bare TiN(100) versus amorphous Al₂O₃ with 7.2 OH per nm², initial uptake of WCl5 with no inhibitor, precursor pressure of 10 Pa / transition-state theory on optB88-vdW//r2SCAN+rVV10 (no better than guessing on published processes) (remark: r2SCAN+rVV10 missed its lab check on sticking probabilities; first steps on ideal surfaces, not a film's selectivity; one patch of a glass that a learned potential made; the slab has a lower form; this approach missed its lab check on selectivity; uptake on TiN(100) may be too high) / log10 of the uptake rate ratio, TiN(100) versus Al₂O₃, 250 °C: 0.0 / log10 of the uptake rate ratio, TiN(100) versus Al₂O₃, 400 °C: 0.0 / log10 of the uptake rate ratio, TiN(100) versus Al₂O₃, 550 °C: 0.0